First-principles data

At the ωB97M-V//r2SCAN+rVV10 with a CCSD(T) cluster correction level, the reaction H2(g) + Cl* → H* + HCl(g) (exchange with a surface group; the two bonds swap partners) at a surface Si atom on Cl-covered Si(001)-2×1, strained by +1.5% in its plane (2.44 nm² cell) (remark: not checked against measurements) shows an adsorption energy before reaction (negative if bound) of -0.04 eV, a reaction energy (from the separated reactants to the separated products) of 0.71 eV, a reaction energy (from the separated reactants to the adsorbed products, before desorption) of 0.57 eV and a desorption energy of the gaseous product of 0.13 eV.
According to r2SCAN+rVV10, the etch step (*O)Si(OH)3 + H2O(g) → *OH + Si(OH)4(g) (H2O breaking the last Si-O back bond, with a neighbouring group of the surface as the proton's relay; once the site has reacted with 1 H2O) on geminal-silanol-terminated α-quartz SiO2(0001) (9.7 OH nm⁻²) (1.44 nm² cell) (remark: not checked against measurements) has an adsorption energy before reaction (negative if bound) of -0.68 eV, a reaction energy (from the separated reactants to the separated products) of 0.90 eV, a reaction energy (from the separated reactants to the adsorbed products, before desorption) of -0.23 eV and a desorption energy of the gaseous product of 1.14 eV.
According to RPBE//r2SCAN+rVV10, the etch step (*Si)2(*SiH)GeH + H2O2(g) → (*Si)(*SiH)GeH(OH) + *Si(OH) (H2O2 breaking the Ge-Si back bond) on Si0.5Ge0.5(100)-(2×1), with one H on each dimer atom (at a site where one Ge atom starts bonded to H at 1.54, Si at 2.40, Si at 2.41, Si at 2.44 Å, 1.22 nm² cell) (remark: not checked against measurements; one random arrangement of the alloy) has an adsorption energy before reaction (negative if bound) of 0.13 eV and a reaction energy (from the separated reactants to the product) of -2.69 eV.